Calculations on BaInAmO₄ in P2₁/c, no. 14 with r2SCAN yield a mean Bader charge on barium atoms of 1.56 e, a mean Bader charge on indium atoms of 1.92 e, a mean Bader charge on americium atoms of 2.00 e and a mean Bader charge on oxygen atoms of -1.37 e. Calculations on Au₂Ga₂Se₃S in C2, no. 5 with r2SCAN yield an E_f of -0.4 eV per atom. Calculations on MgH₄S₂I₂ in Cmm2, no. 35 with r2SCAN+rVV10 shifted to the HSE06 gap yield a RI (long-wavelength limit) of 1.93, a high-frequency dielectric constant of 3.73, an index of refraction at 589 nm of 1.98, a static electronic birefringence of 0.095, a birefringence at 589 nm of 0.103 and a ν_d of 25. Calculations on NaUO3Cl in P21/m with r2SCAN+rVV10 yield a m_e*[010] of 3.3 m_e. With r2SCAN, we obtain for SrCa₂Mg₂ in P4/mbm, no. 127 a mean Bader charge on strontium atoms of 1.02 e, a mean Bader charge on calcium atoms of 1.16 e and a mean Bader charge on magnesium atoms of -1.67 e. With r2SCAN+rVV10, we obtain for La₄GePTe₂ in P2/m, no. 10 an electronic density of states N(E_F) with SO coupling of 0.31 per eV per atom. Calculations on CsNa₂Pb₂Br₇ in I4/mmm, no. 139 with r2SCAN+rVV10 yield a mean Bader charge on cesium atoms of 0.89 e, a mean Bader charge on sodium atoms of 0.88 e, a mean Bader charge on lead atoms of 1.18 e and a mean Bader charge on bromine atoms of -0.72 e. Calculations on Cu(NH₃)₂CO₃ in P2₁/c, no. 14 with r2SCAN+rVV10 shifted to the HSE06 gap yield a RI (long-wavelength limit) of 1.65, a high-frequency dielectric constant of 2.74, an index of refraction at 589 nm of 1.68, a static electronic birefringence of 0.164, a birefringence at 589 nm of 0.182 and a ν_d of 37. Calculations on C28H26Cl6N4Pt in P-1 with r2SCAN+rVV10 yield a cohesive energy per atom with spin-orbit coupling (SOC) of 4.92 eV per atom. With r2SCAN+U, we obtain for Mn₂Fe₃Sb(PO₄)₆ in R3, no. 146 a B/G of 2.37, a speed of longitudinal sound waves of 7.76 km s⁻¹, a shear-wave speed c_s of 4.03 km s⁻¹, an average acoustic velocity of 4.51 km s⁻¹, a characteristic Debye temperature Θ of 579 K and a minimum lattice thermal conductivity κ_min of 1.6 W m⁻¹ K⁻¹. With r2SCAN+rVV10, we obtain for Cs₃PaNp₂Te₆ in C2/m, no. 12 a calculated band gap E_g of the nonmetallic spin channel of 2.12 eV. With r2SCAN+SOC, we obtain for Rb₂SrCeO₄ in P2/m, no. 10 a magnitude of the valence-band spin splitting of 0.00 meV, an α (VB spin splitting) of 0.00 eV Å, a CB spin splitting of 0.00 meV and a spin-splitting coefficient α_CB of 0.00 eV Å.